- Be1 C2 Na2 O6 (space group No. 5): PBE0 calculated smallest direct gap 7.31 eV, mass density 2.06 g/cm³
- ordered Cs₀.₅Li₀.₅Pb (space group No. 227): HSE06 calculated smallest direct gap 0.68 eV